Calculations on ordered In0.75Ga0.25P (P-43m, cubic) with PET-OMAD-S (machine-learned potential) yield a mixing enthalpy with respect to F-43m InP and F-43m GaP of 14.42 meV atom⁻¹.